Simulation summary

| compound | space group | case | method | remark | maximum local spin moment [μ_B] | expt. |
|---|---|---|---|---|---|---|
| monoclinic MnCu2Nb2O8 | No. 15 | - | r²SCAN | - | 4.490 | - |
| manganese diiodide (MnI2) | - | nanosheet | HSE | not the ground state | 4.528 | - |
| Na3VO4 | Pmn21 | - | PBE+U | - | 0.000 | - |
| monoclinic Cs4K2Mn2O5 | No. 12 | - | PBE+U | - | 4.420 | - |
| CaCrCl5 | C2/c | - | GGA-PBE | - | 2.831 | - |
| monoclinic H4NiO2Cl2 | No. 12 | - | HSEsol | - | 1.696 | - |
| ilmenite-type manganese(II) titanate | - | - | mBJ | - | 4.454 | ordered moment = 4.55 μB (I, for Mn, neutron diffraction) |
| orthorhombic HfV3O8 | No. 71 | - | GGA-PBE | doubtful | 0.855 | - |
| rhombohedral CoHfO3 | No. 148 | - | r²SCAN | - | 2.579 | - |
| Bi3MnWO9 | P21 | - | PBE+U | - | 3.880 | - |
| rhombohedral CrFeO3 | No. 155 | - | GGA-PBEsol | - | 3.632 | - |
| monoclinic iron(II) chloride (FeCl2) | No. 12 | - | r²SCAN | not the ground state | 3.483 | FeCl2 (hexagonal, R-3m): ordered moment = 4.4 μB (for Fe, neutron diffraction) |
| Mn2AsPO6 | - | nanosheet | r2SCAN+rVV10 | not the ground state | 4.497 | - |
| VFeP8 | C2/c | - | GGA-PBE | - | 0.750 | - |
| tetragonal Sr2FeO3F | No. 129 | ε_biax = +1% in the (001) plane, all other strains zero | r²SCAN | - | 3.971 | - |
| NiWO3F2 | Cmcm | - | r²SCAN | - | 1.760 | - |